Task: estimate the r2SCAN result for Ag4ScY (C2/m) ((010) biaxial strain, ε = +0.5%).
Answer: maximum first-shell bond length around yttrium 3.049 Å and out-of-plane strain ε⊥ for the (010) orientation -0.629 %